DFT results

crystal & case & method & remark & initial-state Si 2p binding-energy shift caused by the defect (one atom 1.6 Å from the defect's centre, the lower in value of 2 sorts there) [eV] & initial-state Si 2p binding-energy shift caused by the defect (one atom 1.6 Å from the defect's centre, the higher in value of 2 sorts there) [eV] & initial-state O 1s binding-energy shift caused by the defect (one atom 2.5 Å from the defect's centre) [eV] & initial-state Si 2p binding-energy shift caused by the defect (one atom 2.8 Å from the defect's centre) [eV] & initial-state Si 2p binding-energy shift caused by the defect (one atom 3.0 Å from the defect's centre) [eV] & initial-state Si 2p binding-energy shift caused by the defect (one atom 3.1 Å from the defect's centre) [eV] \\
\hline
SiO2 on Si(110) & interstitial O (charge 0; 0.7 Å into the Si from the interface; nearest its centre are O at 0.0 Å, Si at 1.6 Å and Si at 1.6 Å) in a stack & PBEsol on HSE06 geometries & atoms' shifts narrowly missed their lab check; one small model of the interface & 0.07 & 0.41 & -0.08 & -0.13 & -0.26 & -0.15 \\